Calculated properties

| Compound | Space group | Case | Functional | Mean atomic volume [Å^3/atom] |
|---|---|---|---|---|
| In2Ga3As2Sb3 | R3m | -0.8% biaxial strain in the (0001) plane | PET-OMAD-S+D3(BJ) (machine-learned potential) | 27.2 |